Simulation summary

DFT (r2SCAN) run on Rh2SnSb (P21/m) finished: states at the Fermi level = 0.18 per eV per atom
DFT (r2SCAN) run on Ge3(PO4)F3 (P1) finished: mean electron effective mass = 1.50 m_e
r²SCAN+rVV10 run on monoclinic Ca2 La1 Sc1 Se4 (P2/m) finished: formation energy = -2.12 eV/atom
r²SCAN+rVV10 run on tetragonal Br5 Cl2 Pb2 Rb3 (I4/mmm) finished: mean electron effective mass = 0.31 m_e
DFT (r2SCAN) run on Li2CdGeO4 (Pmn21) finished: electron mass (along a) = 0.33 m_e, electron mass (along c) = 0.39 m_e, electron mass (along b) = 0.41 m_e
DFT (r2SCAN) run on hexagonal Si1 Ti3 (P63/mmc) finished: mean interband ε2 from 800 to 2500 nm = 45
DFT (r2SCAN) run on PbRhTeO6 (P-31c) finished: theoretical least direct gap = 0.19 eV, theoretical band gap with spin-orbit coupling = 0.15 eV
DFT (r2SCAN) run on arsenopyrite-type RuSbTe (P21/c) finished: distance to the next valence band = 0.23 eV